1. wurtzite AlP (P63mc), +2% [1-100] uniaxial strain, lateral dimensions fixed: GW (G0W0 from PBE) computed smallest valence-to-conduction band gap at the same k-point 3.107 eV; vs experiment: unstrained AlP (zincblende, F-43m): smallest direct gap 3.63 eV (at zone centre, extrapolated to 0 K)
2. VCr5Co4 (P4/mmm): revPBE electronic density of states near the Fermi level (within about 0.2 eV) 0.873 states/eV per atom, spin polarization near E_F 57.24 %, largest atomic spin magnetic moment 1.728 μ_B
3. CsCoCrF6 (C2/m): PBE+U volume 16 Å³ per atom
4. Au3CuSn4 (P-3m1): PET-OMat-S (machine-learned potential) minimum optical phonon frequency ω_min at the Γ point (imaginary modes negative) 36.60 cm-1